rev-vdW-DF2 predicts that monoclinic NaZnI3 (#12) has a median photon energy of the optical transitions of 5.997 eV and a directional harmonic mean hole mass ⟨1/m_h*⟩⁻¹ of 0.974 mₑ.
r²SCAN gives MgTe (F-43m) (-3% uniaxial strain along [111]) a median photon energy of the optical transitions of 5.556 eV, an elastic strain energy of 4.661 meV/atom and an axial stress under uniaxial loading (tensile positive) of -1.453 GPa.
HSE06+BSE gives CdHfF6 (Fm-3m) a median photon energy of the optical transitions of 10.14 eV.
MGGAC gives MgC2 (P42/mnm) (-0.8% biaxial strain in the (001) plane) a median photon energy of the optical transitions of 7.576 eV.
HSE gives monoclinic SrAg2SnS3Se (#4) a median photon energy of the optical transitions of 5.989 eV.
r²SCAN predicts that monoclinic LuScC3N6 (#8) has a median photon energy of the optical transitions of 6.836 eV.
r2SCAN+rVV10 gives trigonal HfSn4S4Se6 (#156) (+2% equibiaxial strain in (0001)) a median photon energy of the optical transitions of 4.749 eV, an elastic strain energy of 8.649 meV/atom and a direction-averaged in-plane stress σ_ip (positive for tension) of 2.731 GPa.
GGA-PBEsol predicts that tetragonal MgPb3S2SeTe (#107) ([110] axis strained uniaxially by +1.6%) has a median photon energy of the optical transitions of 2.685 eV, an elastic strain energy of 1.203 meV/atom and an axial stress under uniaxial loading (tensile positive) of 0.897 GPa.
r²SCAN gives cubic La3Cu3Sb4 (#220) (-0.75% equibiaxial strain in (110)) a median photon energy of the optical transitions of 2.420 eV, an elastic strain energy of 1.425 meV/atom and a direction-averaged in-plane stress σ_ip (positive for tension) of -1.168 GPa.
r2SCAN+D3(BJ) gives rhombohedral CO2 (#166) (external pressure of 1.5 GPa) a median photon energy of the optical transitions of 10.10 eV.